First-principles data

According to LAK + Boltzmann transport with a constant mean free path, Cd$_2$AuAg (space group Fm-3m) (at the r2SCAN equilibrium geometry) (remark: not checked against measurements; the lattice has imaginary phonons at 295 K in one or more functionals) has an orbital magnetoresistance with the field perpendicular to the current (three-axis average, field × mean free path = 100 T nm) of 0.55 %, an orbital magnetoresistance with the field perpendicular to the current (three-axis average, field × mean free path = 1000 T nm) of 21 %, an orbital magnetoresistance with field parallel to current (average of three axes, B times mean free path = 100 T nm) of 0.32 % and an orbital magnetoresistance with field parallel to current (average of three axes, B times mean free path = 1000 T nm) of 12 %.
At the r2SCAN + Boltzmann transport with a constant mean free path level, AlAu$_2$ (space group Pnma) (r2SCAN-optimized geometry with lattice parameters b < a < c) (remark: not checked against measurements) shows an orbital magnetoresistance with the field perpendicular to the current (three-axis average, field × mean free path = 100 T nm) of 3.5 %, an orbital magnetoresistance with the field perpendicular to the current (three-axis average, field × mean free path = 1000 T nm) of 69 %, an orbital magnetoresistance with field parallel to current (average of three axes, B times mean free path = 100 T nm) of 1.8 % and an orbital magnetoresistance with field parallel to current (average of three axes, B times mean free path = 1000 T nm) of 36 %.
According to r2SCAN + SOC + Boltzmann transport with a constant mean free path, Ti$_2$ZrO (space group Cmmm) (r²SCAN geometry, c < a < b setting) (remark: not checked against measurements) has an orbital magnetoresistance with the field perpendicular to the current (three-axis average, field × mean free path = 100 T nm) of 1.1 %, an orbital magnetoresistance with the field perpendicular to the current (three-axis average, field × mean free path = 1000 T nm) of 31 %, an orbital magnetoresistance with field parallel to current (average of three axes, B times mean free path = 100 T nm) of 0.46 % and an orbital magnetoresistance with field parallel to current (average of three axes, B times mean free path = 1000 T nm) of 15 %.
According to r2SCAN + SOC + Boltzmann transport with a constant mean free path, Sn$_3$Zr$_5$P (space group P6$_3$/mcm) (at the r2SCAN equilibrium geometry) (remark: not checked against measurements) has an orbital magnetoresistance with the field perpendicular to the current (three-axis average, field × mean free path = 100 T nm) of 4.3 %, an orbital magnetoresistance with the field perpendicular to the current (three-axis average, field × mean free path = 1000 T nm) of 92 %, an orbital magnetoresistance with field parallel to current (average of three axes, B times mean free path = 100 T nm) of 1.8 % and an orbital magnetoresistance with field parallel to current (average of three axes, B times mean free path = 1000 T nm) of 26 %.